Computed values

With DFT (r2SCAN), we obtain for crystalline Ti3WC4 on amorphous HfSiO4 with 4.5 O/nm² between them (remark: a learned potential made the glass; this method failed its lab check) an effective work function (EWF) of 4.122 eV.